LDA predicts that neutral Hᵢ in As₂O₈ScY (space group I4̄m2, No. 119) (36-atom supercell) has a total spin magnetic moment of the cell of 1 μ_B and a maximum spin magnetic moment on a single atom of 0.232 μ_B.

HSE06 predicts that Sc_Zn in stannite-type Cu₂SiTe₄Zn (1-in-5 replacement) has a calculated largest spacing between adjacent energy levels near the Fermi level of 1.104 eV and a calculated gap between the highest occupied and lowest unoccupied levels of 0.000 eV. When undoped Cu2SiTe4Zn (tetragonal, I-42m) is measured, the band gap is 1.47 eV.

PET-OMat-S (machine-learned potential) predicts that Hf₄TaMo₃Nb₄ intermetallic (space group I4mm, No. 107) has an incompressibility of 134 GPa.

HSE06 predicts that neutral Cu_Pd (12-fold site) in palladium copper arsenide Pd₅CuAs (space group P4/mmm, No. 123) (28-atom supercell) has a density of states N(E) averaged over approximately E_F ± 0.4 eV of 0.333 states/eV per atom.

rev-vdW-DF2 gives MgHfNi₂Bi₂ intermetallic (space group I4̄2d, No. 122) a calculated electronic band gap of 0.00 eV.

PBEsol+DMFT predicts that the (11-20) surface of RuCo3 (space group P-6m2) (6.4 Å film) has a maximum long-time d-shell magnetic moment in the paramagnetic phase of 1.384 μ_B, a largest instantaneous d-shell moment m_inst of 1.798 μ_B and a mass enhancement m*/m of 2.930.

HSE06 predicts that the (110) surface plane of Ta₂Mo intermetallic (space group I4/mmm, No. 139) (film thickness 4.5 Å) has a calculated electronic band gap of 0.00 eV.

r²SCAN+rVV10 gives anti-ThCr2Si2-type BiLa₂O₂ a density of states N(E) averaged over approximately E_F ± 0.4 eV of 0.154 states/eV per atom.